Calculations on the (EtCp)Rh(COD)/O$_2$/CH$_3$OH thermal ALD process for Rh on Rh(111) (doses: 10 Pa for 2 s then 100 Pa for 10 s then 100 Pa for 10 s, with 5 s purges, cod: 1,5-cyclooctadiene) with a mean-field microkinetic model on rev-vdW-DF2 (worse than guessing on published processes) (remark: this model missed its lab check; the model has no sink for the precursor's carbon, so any that stays limits growth; rests on which adsorbates are assumed to crowd each other; the precursor may go on decomposing, so the real window may end far lower; the film may be impure) yield a T$_{low}$ of the atomic layer deposition window, scanned from 50 to 400 °C of 175 °C.
Calculations on two-step (AB) thermal ALD of Ru on single-crystal Ru(0001), A = RuOF$_4$, B = HCHO (doses: 10 Pa for 2 s then 100 Pa for 10 s, with 5 s purges) with a mean-field microkinetic model on rev-vdW-DF2 (worse than guessing on published processes) (remark: this model missed its lab check; depends on steps whose barriers are unknown; rests on which adsorbates are assumed to crowd each other; the precursor may go on decomposing, so the real window may end far lower; the film may be impure; by-products leave only because the model's crowding weakens their binding; the window has gaps; near this end, the outcome rests on a by-product's vapour pressure, which is very unsure; near this end, growth may be false, as it's under a layer whose volatility is assumed) yield a T$_{low}$ of the atomic layer deposition window, scanned from 50 to 400 °C of 100 °C.
Calculations on two-step (AB) thermal ALD of Ir on single-crystal Ir(211), A = IrF$_6$, B = HCOOH (doses: 10 Pa for 2 s then 100 Pa for 10 s, with 5 s purges) with a mean-field microkinetic model on r2SCAN+rVV10//rev-vdW-DF2 (worse than guessing on published processes) (remark: this model missed its lab check; every site acts as a step edge in the model; the window has gaps; near this end, the outcome rests on a by-product's vapour pressure, which is very unsure) yield a T$_{low}$ of the atomic layer deposition window, scanned from 50 to 400 °C of 50 °C.